Computed values

## vacancy-compensated Ca-doped HfO2 (monoclinic, P21/c) with 3.12% Ca on cation sites and 1.56% vacancies on O sites, zero stress, one Hf31CaO63 special quasirandom structure (SQS)
r2SCAN+rVV10 results
remark: not checked against measurements
total energy difference with respect to the polar Pca2_1 polymorph: -38.4 meV per formula unit

## tetragonal (P42/nmc) HfO2 doped with Al on 6.25% of the cation sites, with compensating vacancies on 1.56% and uncompensated vacancies on 1.56% of the O sites, zero stress, one Hf30Al2O62 special quasirandom structure (SQS)
DFT-LDA results
remark: the same calculation in r2SCAN+rVV10 missed its lab check; the tetragonal cell is distorted, and is tetragonal only on average
total energy difference with respect to the polar Pca2_1 polymorph: 28.0 meV per formula unit

## P42/nmc-phase Hf0.5Zr0.5O2 with 6.25% Y and 3.12% Ti cation substitution, compensated by vacancies on 1.56% of the O sites, zero stress, one Zr15Hf14Y2TiO63 special quasirandom structure (SQS)
HSE06 on r2SCAN+rVV10 geometries results
remark: the same calculation in r2SCAN+rVV10 missed its lab check
total energy difference with respect to the polar Pca2_1 polymorph: 9.6 meV per formula unit

## antipolar orthorhombic (Pbca) HfO2 with Ce on 12.5% of the cation sites, with the dopants filling adjacent cation planes in turn, normal to the polar phase's a axis, supercell of Hf28Ce4O64, σij = 0 for all components
HSE06 on r2SCAN+rVV10 geometries results
remark: not checked against measurements
total energy difference with respect to the polar Pca2_1 polymorph: -7.8 meV per formula unit

## tetragonal (P42/nmc) HfO2 doped with Y on 6.25% of the cation sites, with compensating vacancies on 1.56% and uncompensated vacancies on 3.12% of the O sites, zero stress, one Hf30Y2O61 special quasirandom structure (SQS)
GGA-PBEsol results
remark: the same calculation in r2SCAN+rVV10 missed its lab check; an electronic state is unsure
total energy difference with respect to the polar Pca2_1 polymorph: 21.6 meV per formula unit

## antipolar o-ZrO2 (Pbca) with 6.25% Bi cation substitution compensated by 1.56% vacancies on the O sublattice, zero stress, one Zr30Bi2O63 special quasirandom structure (SQS)
GGA-PBEsol results
remark: not checked against measurements
total energy difference with respect to the polar Pca2_1 polymorph: -5.5 meV per formula unit

## monoclinic P21/c ZrO2 co-doped with Ga (6.25%) and Nb (6.25%) on the cation sublattice, zero stress, one Zr28Ga2Nb2O64 special quasirandom structure (SQS)
r²SCAN results
remark: not checked against measurements
total energy difference with respect to the polar Pca2_1 polymorph: -45.0 meV per formula unit

## antipolar orthorhombic (Pbca) ZrO2 with Ca on 3.12% of the cation sites and Ta on 6.25% of the cation sites, stress-free, one quasi-random Zr29Ta2CaO64 cell
r²SCAN results
remark: not checked against measurements
total energy difference with respect to the polar Pca2_1 polymorph: -10.3 meV per formula unit

## yttrium and niobium co-doped HfO2, antipolar orthorhombic phase (Pbca), at 6.25% and 6.25% of cation sites, respectively, zero stress, one Hf28Y2Nb2O64 special quasirandom structure (SQS)
DFT-LDA results
remark: not checked against measurements
total energy difference with respect to the polar Pca2_1 polymorph: -17.1 meV per formula unit

## P42/nmc-phase HfO2 whose cation sites are 18.8% Dy and whose O sites are 4.69% vacant, the vacancies compensating the dopant, zero stress, one Hf26Dy6O61 special quasirandom structure (SQS)
r2SCAN+rVV10 results
remark: this method missed its lab check; the polar phase is strongly distorted; the tetragonal cell is distorted, and is tetragonal only on average; nearer to cubic than to tetragonal
total energy difference with respect to the polar Pca2_1 polymorph: -55.2 meV per formula unit

## non-polar orthorhombic (Pbcn) HfO2 with N on 6.25% of the anion sites and compensating vacancies on 3.12% of the O sites, supercell of Hf32O58N4, σij = 0 for all components
r2SCAN+rVV10 results
remark: not checked against measurements
total energy difference with respect to the polar Pca2_1 polymorph: 136.9 meV per formula unit

## tetragonal (P42/nmc) HfO2 with Al on 6.25% of the cation sites and compensating vacancies on 1.56% of the O sites, stress-free, one quasi-random Hf30Al2O63 cell
HSE06 on r2SCAN+rVV10 geometries results
remark: the same calculation in r2SCAN+rVV10 missed its lab check; the tetragonal cell is distorted, and is tetragonal only on average
total energy difference with respect to the polar Pca2_1 polymorph: 15.7 meV per formula unit

## antipolar Pbca phase of ZrO2 with 12.5% Ce substitution on the cation sublattice, zero stress, one Zr28Ce4O64 special quasirandom structure (SQS)
r2SCAN+rVV10 results
remark: not checked against measurements
total energy difference with respect to the polar Pca2_1 polymorph: -4.6 meV per formula unit

## m-ZrO2 (space group P21/c) with substitutional Al at 6.25% of cation sites and F at 3.12% of anion sites, zero stress, one Zr30Al2O62F2 special quasirandom structure (SQS)
HSE06 on r2SCAN+rVV10 geometries results
remark: not checked against measurements
total energy difference with respect to the polar Pca2_1 polymorph: -60.4 meV per formula unit

## ZrO2:Ta,N (antipolar Pbca, Ta = 3.12% of cations, N = 1.56% of anions), zero stress, one Zr31TaO63N special quasirandom structure (SQS)
GGA-PBEsol results
remark: not checked against measurements
total energy difference with respect to the polar Pca2_1 polymorph: -9.9 meV per formula unit

## antipolar o-ZrO2 (Pbca) with 18.8% Bi cation substitution compensated by 4.69% vacancies on the O sublattice, zero stress, one Zr26Bi6O61 special quasirandom structure (SQS)
r²SCAN results
remark: not checked against measurements; a more distorted form of the stress-free polar phase is lower
total energy difference with respect to the polar Pca2_1 polymorph: 5.9 meV per formula unit

## W-substituted Hf0.5Zr0.5O2 in the antipolar orthorhombic Pbca structure with 6.25% dopant and 3.12% compensating vacancies, both on the cation sublattice, zero stress, one Zr15Hf14W2O64 special quasirandom structure (SQS)
r²SCAN results
remark: not checked against measurements
total energy difference with respect to the polar Pca2_1 polymorph: 2.6 meV per formula unit

## tetragonal (P42/nmc) Hf0.5Zr0.5O2 doped with Y on 6.25% of the cation sites, with compensating vacancies on 1.56% and uncompensated vacancies on 1.56% of the O sites, zero stress, one Hf15Zr15Y2O62 special quasirandom structure (SQS)
DFT-LDA results
remark: the same calculation in r2SCAN+rVV10 missed its lab check
total energy difference with respect to the polar Pca2_1 polymorph: -3.6 meV per formula unit

## vacancy-compensated Mg-doped ZrO2 (monoclinic, P21/c) with 6.25% Mg on cation sites and 3.12% vacancies on O sites, zero stress, one Zr30Mg2O62 special quasirandom structure (SQS)
GGA-PBEsol results
remark: not checked against measurements
total energy difference with respect to the polar Pca2_1 polymorph: -53.6 meV per formula unit

## monoclinic ZrO2 (P21/c) with compensating vacancies on 3.12% of the O sites and 6.25 cat.% Sr successively filling adjacent cation planes perpendicular to the b axis of the polar phase, supercell of Zr30Sr2O62, σij = 0 for all components
GGA-PBEsol results
remark: not checked against measurements
total energy difference with respect to the polar Pca2_1 polymorph: -25.5 meV per formula unit

## P42/nmc-phase ZrO2 with 6.25% Gd and 6.25% Sc cation substitution, compensated by vacancies on 3.12% of the O sites, zero stress, one Zr28Gd2Sc2O62 special quasirandom structure (SQS)
DFT-LDA results
remark: the same calculation in r2SCAN+rVV10 missed its lab check; a more distorted form of the stress-free polar phase is lower
total energy difference with respect to the polar Pca2_1 polymorph: -41.2 meV per formula unit

## P42/nmc-phase ZrO2 with 12.5% Al and 6.25% Si cation substitution, compensated by vacancies on 3.12% of the O sites, zero stress, one Zr26Al4Si2O62 special quasirandom structure (SQS)
GGA-PBEsol results
remark: the same calculation in r2SCAN+rVV10 missed its lab check; the polar phase is strongly distorted
total energy difference with respect to the polar Pca2_1 polymorph: -118.3 meV per formula unit

## P42/nmc tetragonal HfO2:(Sc,F), Sc on 12.5% of cation sites, F on 6.25% of anion sites, zero stress, one Hf28Sc4O60F4 special quasirandom structure (SQS)
GGA-PBEsol results
remark: the same calculation in r2SCAN+rVV10 missed its lab check; the tetragonal cell is distorted, and is tetragonal only on average
total energy difference with respect to the polar Pca2_1 polymorph: 43.8 meV per formula unit

## ZrO2:Y,F (antipolar Pbca, Y = 12.5% of cations, F = 6.25% of anions), zero stress, one Zr28Y4O60F4 special quasirandom structure (SQS)
DFT-LDA results
remark: not checked against measurements
total energy difference with respect to the polar Pca2_1 polymorph: -9.8 meV per formula unit

## tetragonal (P42/nmc) HfO2 with Bi on 6.25% of the cation sites and compensating vacancies on 1.56% of the O sites, stress-free, one quasi-random Hf30Bi2O63 cell
DFT-LDA results
remark: the same calculation in r2SCAN+rVV10 missed its lab check; the tetragonal cell is distorted, and is tetragonal only on average
total energy difference with respect to the polar Pca2_1 polymorph: 33.9 meV per formula unit

## antipolar o-ZrO2 (Pbca) with 18.8% Yb cation substitution compensated by 4.69% vacancies on the O sublattice, zero stress, one Zr26Yb6O61 special quasirandom structure (SQS)
DFT-LDA results
remark: not checked against measurements; the polar phase is strongly distorted; a more distorted form of the stress-free antipolar phase is lower
total energy difference with respect to the polar Pca2_1 polymorph: 0.3 meV per formula unit

## monoclinic (P21/c) Hf0.5Zr0.5O2 with Gd on 12.5% of the cation sites and compensating vacancies on 3.12% of the O sites, stress-free, one quasi-random Hf14Zr14Gd4O62 cell
HSE06 on r2SCAN+rVV10 geometries results
remark: not checked against measurements
total energy difference with respect to the polar Pca2_1 polymorph: -36.4 meV per formula unit

## antipolar orthorhombic (Pbca) ZrO2 with Ce on 12.5% of the cation sites, with the dopants filling adjacent cation planes in turn, normal to the polar phase's a axis, stress-free, Zr28Ce4O64 cell
HSE06 on r2SCAN+rVV10 geometries results
remark: not checked against measurements
total energy difference with respect to the polar Pca2_1 polymorph: -2.2 meV per formula unit

## antipolar o-ZrO2 (Pbca) with 6.25% Be cation substitution compensated by 3.12% vacancies on the O sublattice, zero stress, one Zr30Be2O62 special quasirandom structure (SQS)
GGA-PBEsol results
remark: not checked against measurements
total energy difference with respect to the polar Pca2_1 polymorph: 0.4 meV per formula unit

## antipolar orthorhombic (Pbca) HfO2 with Sn on 3.12% of the cation sites and uncompensated vacancies on 1.56% of the O sites, stress-free, one quasi-random Hf31SnO63 cell
r2SCAN+rVV10 results
remark: not checked against measurements
total energy difference with respect to the polar Pca2_1 polymorph: -14.0 meV per formula unit

## monoclinic (P21/c) HfO2 with Y on 12.5% of the cation sites, Ge on 6.25% of the cation sites and compensating vacancies on 3.12% of the O sites, stress-free, one quasi-random Hf26Y4Ge2O62 cell
r2SCAN+rVV10 results
remark: not checked against measurements
total energy difference with respect to the polar Pca2_1 polymorph: -20.3 meV per formula unit

## t-phase ZrO2 (space group P42/nmc) with 6.25 cation% Al and 6.25 cation% Ta, zero stress, one Zr28Al2Ta2O64 special quasirandom structure (SQS)
r²SCAN results
remark: the same calculation in r2SCAN+rVV10 missed its lab check
total energy difference with respect to the polar Pca2_1 polymorph: -2.2 meV per formula unit